hybrid DFT (HSE06) gives Sc6Al2O [No. 225] a bulk modulus B of 84 GPa.
MACE-MPA-0 (machine-learned potential) gives RuPtO4 [No. 14] a bulk modulus B of 197 GPa.
PET-MAD-S 1.6+D3(BJ) (machine-learned potential) gives CsRb2Ag3As2 [R-3m] a bulk modulus B of 25 GPa.
DFT (PBEsol) gives LaIrZn [Imma] a bulk modulus B of 110 GPa.